According to PET-MAD-S 1.6 (machine-learned potential), cubic TiO₂ [Fm3̄m] has a G_H of 92.11 GPa, a Young's modulus (Voigt–Reuss–Hill average) of 248.3 GPa, a second-order elastic constant C11 of 634.5 GPa, a second-order elastic constant C12 of 90.94 GPa, a second-order elastic constant C44 of 35.39 GPa and a Hill-averaged Poisson ratio of 0.348. In experiments on TiO2 (P42/mnm), the Poisson's ratio is 0.28 (296 K, purity 99.6%, sample density 4.01 g/cm3). In experiments on TiO2 (rutile, P42/mnm), the shear modulus is 113.1 GPa. In experiments on TiO2 (tetragonal), the Young's modulus is 280 GPa.